DFT results

1. ordered W0.25Mo0.75S1.75Te0.25 (space group Pm), neutral Te_{i}, 24-atom cell, from the pure elements: r2SCAN+D3(BJ) (remark: doubtful: the cells may differ in a second way, such as a distortion that only some of them made, so their differences needn't come from the stated change) ΔE_f 2.9 eV